DFT results

transition-state theory on rev-vdW-DF2//r2SCAN+rVV10 run on non-crystalline HfO2 with 6.7 surface OH groups per square nanometer, reaction O-H* + HfCp(OMe)3 → O-Hf(C5H5)(OMe)2* + MeOH (HfCp(OMe)3 = (cyclopentadienyl)trimethoxohafnium) at a full inhibitor layer of butanethiol (bound by BuSH + OH* → C4H9S* + H2O; 3.3 per nm²), less one molecule per cell,, at a gas pressure of 10 Pa, in a 1.19 nm² simulation cell (remark: not checked against measurements; one patch of a glass that a learned potential made; with estimated vibrations) finished: log10 of the net rate per site in s⁻¹ at 150 °C, for this reaction in the absence of competing ones = 2.9, log10 of the net rate per site in s⁻¹ at 250 °C, for this reaction in the absence of competing ones = 1.5, log10 of the net rate per site in s⁻¹ at 350 °C, for this reaction in the absence of competing ones = 0.4
transition-state theory on r2SCAN+rVV10 run on methylated amorphous SiO2 (a model of SiOCH), with 2.8 Si-CH3 and 1.4 OH per nm², carrying the product of O-H* + MoCp2H2 → O-MoH2(C5H5)* + CpH, reaction MoH2(C5H5)* + H2 → MoH3(C5H5)* + H* (with that H on an atom that held the fragment), at a gas pressure of 10 Pa, in a 1.45 nm² simulation cell (remark: not checked against measurements; one patch of a glass that a learned potential made; the product can fall back, so it assumes a further step that takes 1 s; the slab may have a lower form; with estimated vibrations) finished: log10 of the net rate per site in s⁻¹ at 150 °C, for this reaction in the absence of competing ones = -24.7, log10 of the net rate per site in s⁻¹ at 250 °C, for this reaction in the absence of competing ones = -22.1, log10 of the net rate per site in s⁻¹ at 350 °C, for this reaction in the absence of competing ones = -20.4, log10 of the net rate per site in s⁻¹ at 450 °C, for this reaction in the absence of competing ones = -19.2